Computed values

TASK run on Zn5Si2O10 (C222_1, orthorhombic) finished: computed difference between the minimum direct gap and the fundamental gap with the TASK functional = 0.04 eV